We ran r2SCAN+rVV10 shifted to the HSE06 gap on Br10Cd3Rb4 (space group I4/mmm, No. 139) and found that its n_∞ is 1.84, its ion-clamped dielectric constant is 3.38, its index of refraction at 589 nm is 1.90, its long-wavelength refractive-index anisotropy is 0.003, its Δn at 589 nm is 0.003 and its lowest photon energy with direct absorption coefficient α_dir ≥ 1 μm⁻¹ is 2.95 eV.
We ran r2SCAN shifted to the HSE06 gap + SOC on Tl2LaBiSe4 (space group P2/m) and found that its n_∞ is 3.48, its ion-clamped dielectric constant is 12.1, its index of refraction at 589 nm is 4.32, its long-wavelength refractive-index anisotropy is 0.156, its Δn at 589 nm is 0.193 and its lowest photon energy with direct absorption coefficient α_dir ≥ 1 μm⁻¹ is 1.03 eV.